Calculations on Nb2ReSe4Te2 (P3m1) with vdW-DF (remark: doubtful: it includes the strain energy of another functional's geometry) yield a formation energy from the elements of -0.44 eV atom⁻¹. With rVV10, we obtain for C6H6N4O2 (P-1) ((100) biaxial strain, ε∥ = +2%, ε⊥ = 0) a ΔE vs. the undeformed cell of 1.173 meV per atom and a mean in-plane normal stress in the tension-positive convention of 1.017 GPa. Calculations on CaPdS2O (Cmcm) with DFT (r2SCAN) yield a density ρ of 4.301 g/cm3, a mean nearest-neighbour distance of 2.196 Å, a lattice parameter a of 4.928 Å, a unit cell dimension b of 11.96 Å, a c of 5.939 Å and a mean distance d_avg of the 2 nearest atoms from the Ca site of 2.500 Å. Calculations on PNO (I212121) with HSE06+BSE yield a lowest direct exciton binding energy of 1.160 eV, a lowest dipole-allowed exciton energy of 6.021 eV and an index of refraction at 589 nm (excitons included) of 1.813.